Computed values

PBEsol on HSE06 geometries gives the complex formed by substitutional S and substitutional C (SSi–CSi) in Si (charge +1, spin 1/2, about C3v symmetry, nucleus: Si with 1 C at 1.91 Å and 3 Si at 2.37 to 2.41 Å, 1.91 Å from the atom with the most spin, mean of 3 alike) (remark: sensitive to the k-mesh) an integrated spin magnetization in the atom's Voronoi volume of 0.011 electrons.